Simulation summary

Within GGA-PBEsol, InCd3La6 (Pmm2) is found to have a lowest zone-center optical phonon frequency (negative if imaginary) of 13.97 cm-1.

Ca4N2ClI (P-6m2) (-3% uniaxial strain along [11-20], other dimensions held) was studied in GGA-PBEsol, where its lowest zone-center optical phonon frequency (negative if imaginary) equals 66.09 cm-1.

Within r2SCAN+D3(BJ), oxygen (O) (Cmcm) is found to have a lowest zone-center optical phonon frequency (negative if imaginary) of 99.71 cm-1.

Cu4NbMg (F-43m) was studied in PET-MAD-S 1.6 (machine-learned potential), where its lowest zone-center optical phonon frequency (negative if imaginary) equals 95.27 cm-1.

CdI2-type silicon disulfide (P-3m1) was studied in r2SCAN+D3(BJ), where its lowest zone-center optical phonon frequency (negative if imaginary) equals 241.8 cm-1.

Ag2Mg3Sr (P6/mmm) was studied in GGA-PBEsol, where its lowest zone-center optical phonon frequency (negative if imaginary) equals 64.57 cm-1, its phonon-induced electrical resistivity parallel to the basal plane at 300 K equals 13.65 μΩ-cm, its phonon resistivity ρ_ph parallel to c at T = 300 K equals 7.444 μΩ-cm, its total EPC strength λ equals 0.351 and its mean free path l_e of conduction electrons at 300 K equals 11.69 nm.

CrB-type scandium monosilicide (-3% uniaxial strain along [010], other dimensions held) was studied in DFT-LDA, where its lowest zone-center optical phonon frequency (negative if imaginary) equals 201.5 cm-1.

Ta2SiP3 (P-4m2) was studied in MACE-MPA-0 (machine-learned potential), where its lowest zone-center optical phonon frequency (negative if imaginary) equals 75.90 cm-1.

La6N2Se3S (C2) was studied in r²SCAN, where its lowest zone-center optical phonon frequency (negative if imaginary) equals 33.99 cm-1.

V5Si (R-3m) was studied in GGA-PBEsol (remark: doubtful: the cells may differ in a second way, such as a distortion that only some of them made, so their differences needn't come from the stated change), where its lowest zone-center optical phonon frequency (negative if imaginary) equals 119.2 cm-1.

Ti2AlRh (P4/mmm) was studied in DFT-LDA, where its lowest zone-center optical phonon frequency (negative if imaginary) equals 146.2 cm-1.

Pt6SiGe3 (C2/m) (-0.8% uniaxial strain along [100]) was studied in GGA-PBEsol, where its lowest zone-center optical phonon frequency (negative if imaginary) equals 50.03 cm-1.